PW91 gives rutile TiO2 (P42/mnm) (+1.5% shear strain between [100] and [001]) a calculated minimum direct band gap of 1.834 eV. Measurements on unstrained TiO2 (rutile, P42/mnm) find a smallest direct gap of 3.2 eV.